First-principles data

Task: estimate the ωB97X-D3(BJ) result for gaseous Co(CO)(NO)(thf)⁻ (doublet, in loosely held pieces, anion of: carbonyl(nitrosyl)(tetrahydrofuran)cobalt).
Answer: zero-point energy correction 3.607 eV

Task: estimate the ωB97X-D3(BJ) result for gaseous Cr(CO)5(NH3)⁻ (doublet, in loosely held pieces, anion of: amminepentacarbonylchromium).
Answer: zero-point energy correction 2.094 eV